DFT results

When orthorhombic Ca₂IrO₃ (Immm) is calculated with DFT-r2SCAN, the average DOS within approximately ±0.2 eV of the Fermi level is 0.361 states/eV per atom. When rhombohedral Sc₂CaSnO₆ (R3) is calculated with MACE-MPA-0 (machine-learned potential), the enthalpy of formation is -3.0 eV atom⁻¹. We ran DFT-HSE06 on NaAlS2 (P-3m1) and found that its calculated E_gap is 3.7 eV. When K3RbGe2As4 (Cm) (-2% uniaxial strain along [100]) is calculated with DFT-HSE06, the calculated direct band gap is 1.797 eV. We ran LMBJ on tetragonal Zn₂SiO₄ (I4̄2m) and found that its calculated E_gap is 5.3 eV. Experiment gives Zn2SiO4 (willemite, R-3) a band gap of 5.4 eV. When monoclinic Sn₂Ge₂PAs₃ (C2) is calculated with PET-OMAD-S (machine-learned potential), the lowest Γ-point phonon frequency excluding acoustic modes (imaginary reported as negative) is 49.62 cm-1. We ran PET-OMat-S (machine-learned potential) on RuSi2Al6 (P-62m) and found that its G_Hill is 28.51 GPa, its Hill-averaged Young's modulus is 77.84 GPa, its single-crystal elastic constant C11 is 160.9 GPa, its single-crystal elastic constant C12 is 84.59 GPa, its single-crystal elastic constant C13 is 67.04 GPa and its single-crystal elastic constant C33 is 121.6 GPa. We ran optB86b-vdW on orthorhombic MnCoPtNi (Pmmm) ((001) biaxial strain, ε = -0.75%) and found that its average DOS within approximately ±0.2 eV of the Fermi level is 1.149 states/eV per atom, its Fermi velocity averaged over the Fermi surface is 2.639 10⁵ m/s, its near-E_F spin polarization is 33.64 %, its highest spin magnetic moment among all atomic sites is 2.872 μB, its strain energy is 1.511 meV atom⁻¹ and its mean biaxial stress (tension positive) is -2.515 GPa.